Computed values

With DD-PBE0 on HSE06 geometries, we obtain for the Cu-La pair (Cuᵢ–La_{Hf}) in monoclinic hafnium(IV) oxide (charge +1, spin 1/2, about C1 symmetry, nucleus: O with 1 Cu at 1.92 Å and 3 Hf at 2.13 to 2.21 Å, 1.92 Å from the atom with the most spin) an isotropic ¹⁷O hyperfine constant A_iso of -40.0 MHz, an anisotropic ¹⁷O hyperfine coupling constant b (A∥ = a + 2b) of -17.3 MHz, a ¹⁷O C_Q of -3.32 MHz and a Voronoi spin population of the atom of 0.096 electrons.

With PBEsol on HSE06 geometries, we obtain for Os on Al's site in alpha-Al2O3 in R-3c (charge +2, spin 3/2, about C3 symmetry, nucleus: O with 4 Al at 1.79 to 1.98 Å, 3.81 Å from the atom with the most spin, mean of 3 alike) an isotropic ¹⁷O hyperfine constant A_iso of -1.32 MHz, an anisotropic ¹⁷O hyperfine coupling constant b (A∥ = a + 2b) of -0.57 MHz, a ¹⁷O C_Q of 2.11 MHz and a Voronoi spin population of the atom of 0.008 electrons.